First-principles data

Within LDA, wurtzite AlN doped with 16.7% In on the cation sites ((0001) film, equibiaxial strain 0%, one SQS realization, cell contents Al40In8N48) (remark: the same calculation in r2SCAN+rVV10 missed its lab check) is found to have an optical permittivity perpendicular to c of 4.87 and an optical permittivity along c of 5.10.
Within r2SCAN+rVV10, Ca-Hf co-doped wurtzite GaN with 8.33% Ca and 8.33% Hf on the cation sites (0 GPa, Ga40Ca4Hf4N48 quasirandom supercell, single configuration) (remark: this method missed its lab check) is found to have an optical permittivity perpendicular to c of 5.64 and an optical permittivity along c of 5.82.
wurtzite AlN with Gd on 16.7% of the cation sites ((0001) film at -1% biaxial strain, one quasi-random Al40Gd8N48 cell) was studied in r2SCAN+rVV10 (remark: this method missed its lab check), where its optical permittivity perpendicular to c equals 4.84 and its optical permittivity along c equals 4.98.
Within LDA, wurtzite AlN doped with 8.33% Sc on the cation sites ((0001) film, equibiaxial strain -3%, one SQS realization, cell contents Al44Sc4N48) (remark: the same calculation in r2SCAN+rVV10 missed its lab check) is found to have an optical permittivity perpendicular to c of 4.65 and an optical permittivity along c of 4.91.
Within LDA, wurtzite ZnO doped with 50% Mg on the cation sites ((0001) film, equibiaxial strain +1%, one SQS realization, cell contents Zn24Mg24O48) (remark: the same calculation in r2SCAN+rVV10 missed its lab check) is found to have an optical permittivity perpendicular to c of 3.69 and an optical permittivity along c of 3.78.
wurtzite AlN doped with 16.7% Er on the cation sites (0 GPa, Al40Er8N48 quasirandom supercell, single configuration) was studied in r2SCAN+rVV10 (remark: this method missed its lab check), where its optical permittivity perpendicular to c equals 4.69 and its optical permittivity along c equals 4.85.
wurtzite Al0.67Sc0.33N doped with 2.08% La on the cation sites (0 GPa, Al31Sc16LaN48 quasirandom supercell, single configuration) was studied in PBEsol (remark: the same calculation in r2SCAN+rVV10 missed its lab check), where its optical permittivity perpendicular to c equals 5.57 and its optical permittivity along c equals 5.82.
Mg,O-codoped wurtzite AlN with 4.17% of the cation sites occupied by Mg and 4.17% of the anion sites by O (0 GPa, Al46Mg2N46O2 quasirandom supercell, single configuration) was studied in LDA (remark: the same calculation in r2SCAN+rVV10 missed its lab check), where its optical permittivity perpendicular to c equals 4.40 and its optical permittivity along c equals 4.61.
Within LDA, Ca-Ta co-doped wurtzite GaN with 25% Ca and 12.5% Ta on the cation sites (0 GPa, Ga30Ca12Ta6N48 quasirandom supercell, single configuration) (remark: the same calculation in r2SCAN+rVV10 missed its lab check) is found to have an optical permittivity perpendicular to c of 6.35 and an optical permittivity along c of 6.38.
wurtzite Zn0.67Mg0.33O with Zr on 2.08% of the cation sites and compensating vacancies on 2.08% of the cation sites (stress-free, one quasi-random Zn30Mg16ZrO48 cell) was studied in r²SCAN (remark: the same calculation in r2SCAN+rVV10 missed its lab check), where its optical permittivity perpendicular to c equals 3.61 and its optical permittivity along c equals 3.69.
Within PBEsol, wurtzite Zn0.67Mg0.33O with Na on 4.17% of the cation sites and compensating vacancies on 2.08% of the O sites (stress-free, one quasi-random Zn30Mg16Na2O47 cell) (remark: the same calculation in r2SCAN+rVV10 missed its lab check) is found to have an optical permittivity perpendicular to c of 4.03 and an optical permittivity along c of 4.13.
Within PBEsol, zirconium-doped wurtzite AlN (6.25% of the cation sites) with 2.08% compensating cation vacancies ((0001) film, equibiaxial strain +2%, one SQS realization, cell contents Al44Zr3N48) (remark: the same calculation in r2SCAN+rVV10 missed its lab check) is found to have an optical permittivity perpendicular to c of 4.89 and an optical permittivity along c of 5.14.